With DFT-PBEsol, we obtain for monoclinic Sn4S5Te2Se (Cm) a Sn4S5Se3–Sn4S5Te3 mixing energy (Cm endmembers as reference) of 6.969 meV atom⁻¹.